First-principles data

According to HSE06 hybrid DFT, In5P3S3 in Cm has a computed least direct gap of 1.76 eV.
According to HSE06 hybrid DFT, K3Cu3P2 in R-3m has a computed least direct gap of 2.09 eV.
At the HSE06 hybrid DFT level, CoPSe in Pbca shows a computed least direct gap of 1.78 eV.
At the HSE06 hybrid DFT level, MgMn2As2 in P-3m1 shows a computed least direct gap of 1.78 eV and a computed band gap with spin-orbit coupling of 1.59 eV.